Computed values

Ba2Au3Al (space group Pmm2) / r2SCAN meta-GGA / first-neighbor distance r(Au–Al) 2.57 Å / Au–Au nearest-neighbor distance 2.87 Å / first-neighbor distance r(Ba–Au) 3.38 Å